First-principles data

clean rutile TiO2(110), Cl atom (in Cl3Hf; bonded to Hf, and to Ti of the surface; one of 2 alike) of the adsorbed product of the step HfCl4 → HfCl3* + Cl*, adsorbed at a surface density of 0.87 × 10¹⁴ per cm²
functional: r2SCAN+rVV10
remark: the product may have lower forms
internuclear distance of the chlorine-hafnium bond: 2.49 Å
Cl(adsorbate)-Ti(surface) bond distance: 2.60 Å
height above the topmost non-hydrogen atom of the adsorbate-free surface: 1.2 Å

Mo(110), with half a layer of O in threefold hollows (2×1), surface Mo atom (bonded to 2 O and 10 Mo, and to O of the adsorbate; 1.1 Å below the adsorbate-free surface's top heavy atom) beside intact adsorbed CO2, coverage 0.89 per nm²
functional: r2SCAN ΔSCF on r2SCAN+rVV10 geometries
Fermi-referenced Mo 3d5/2 XPS binding energy calibrated to a single measured peak: 228.45 eV
binding energy offset of the molybdenum 3d5/2 photoemission peak from the substrate's own peak: 0.55 eV
initial-state part of BE(Mo 3d5/2) − BE(substrate Mo 3d5/2): 0.66 eV
final-state (screening) contribution to the Mo 3d5/2 binding energy shift from the substrate line: -0.11 eV

Σ13(320) symmetric tilt boundary about [001] in face-centered cubic copper
functional: r²SCAN
remark: this method missed its lab check
γGB: 0.842 J/m²
excess volume per unit interface area: 0.23 Å

dehydrated amorphous SiO2 with strained, exposed Si sites and 1.4 free OH/nm², O atom (bonded to C, and to Si of the surface) of intact adsorbed HCOOH, adsorbed at a surface density of 0.69 × 10¹⁴ per cm²
functional: PBEsol ΔSCF on r2SCAN+rVV10 geometries
remark: its lab check passed, but had no case like this; one small patch, and a learned potential made the glass; the surface is metastable, as it has a lower form; at best metastable, as a reacted form is lower; less sure, as electrons probably drifted into a level that the hole pulls down
O 1s binding energy (referenced to the vacuum level of the adsorbate-free surface, calibrated to one measured line): 540.91 eV
binding energy offset of the oxygen 1s photoemission peak from the substrate's own peak: 2.74 eV

tetragonal (P42/nmc) HfO2 with W on 12.5% of the cation sites and compensating vacancies on 6.25% of the cation sites, stress-free, one quasi-random Hf26W4O64 cell
functional: r2SCAN+rVV10
remark: the tetragonal cell is distorted, and is tetragonal only on average
crystal density: 10.038 g cm⁻³
effective polar phonon frequency ω_eff: 270 cm-1

wurtzite ZnO with Mg on 25% of the cation sites, with the dopants filling whole columns along c, stress-free, Zn36Mg12O48 cell, uniform polarization reversal through the layered hexagonal structure
functional: GGA-PBEsol
switched charge density along c divided by two (Ps): 83.5 μC/cm²

gaseous Te(CF3)Cl⁺, doublet, cation of: chloro(trifluoromethyl)tellurium
functional: ωB97X-D3(BJ)
zero-point vibrational energy: 0.418 eV
lowest vibrational frequency in the harmonic approximation: 28 cm-1
ω_max (harmonic): 1281 cm-1

an adlayer of PF3 on Rh(211), 1.07 nm² cell
functional: optB88-vdW//rev-vdW-DF2
average binding energy per adsorbate at 0.9 per nm², with negative meaning bound: -1.85 eV
average binding energy per adsorbate at 1.9 per nm², with negative meaning bound: -1.86 eV
average binding energy per adsorbate at 2.8 per nm², with negative meaning bound: -1.87 eV
average binding energy per adsorbate at 3.7 per nm², with negative meaning bound: -1.86 eV
average binding energy per adsorbate at 4.7 per nm², with negative meaning bound: -1.81 eV
average binding energy per adsorbate at 5.6 per nm², with negative meaning bound: -1.69 eV

hcp elemental ruthenium (space group No. 194), boron in an interstitial position, ground-state configuration along the migration path
functional: RPBE
remark: the same calculation in PBEsol missed its lab check
relaxation volume: 9.0 Å3

Si–N bond rupture upon H2SO4 attack on the silicon nitride model compound Si(NHSiH3)3-NH2 in aqueous media, associative mechanism, not the lowest pathway located, 3 additional explicit waters, preformed etchant complex at 1 mol/L
functional: ωB97M-V/C-PCM//B3LYP-D4
remark: this method missed its lab check; rough, as a constrained structure stands in for a saddle; ωB97M-V's Si-N barriers are far below those from measured etch rates
Gibbs free energy of activation ΔG‡ at 25 °C for the greatest climb from the reactants or any previously reached minimum: 63.5 kJ/mol

P21/m AuAl(010) with 15.0 O atoms per nm², deposited at random and annealed, mean of 2 samples, 160 Å² surface cell, cell with β = 92°
functional: LAK + Boltzmann transport
remark: the same calculation in r2SCAN missed its lab check on pure metals; a wider cell would probably scatter more
diffuse scattering fraction 1 - p (0 for specular scattering): 0.692
surface-scattering contribution to the resistivity–thickness product per surface, thick-film limit, averaged over current directions: 14.13 μΩ cm nm
surface-scattering contribution to the resistivity–thickness product per surface, thick-film limit, current along [100]: 18.74 μΩ cm nm
added resistivity times thickness per surface of a thick film (current perpendicular to [100]): 9.52 μΩ cm nm

a-InGaZnO4 (cooling rate 270 K/ps), Ga atom (neighbours O at 1.80, 1.82 and 1.91 Å; H at 1.63 Å; nearest metal Zn at 3.13 Å; 1.63 Å from the defect) at an O vacancy holding two H (charge 0; as two H on metals; the missing O was bonded to 2 Ga and 1 Zn; nearest metals Zn at 1.8 Å, Ga at 2.0 Å, Ga at 2.2 Å, In at 3.6 Å and Zn at 3.7 Å)
functional: r²SCAN
remark: such values missed their lab check; a learned potential made the glass; includes a lasting rearrangement of the glass
⁷¹Ga QCC (C_Q): -14.3 MHz
ηQ: 0.89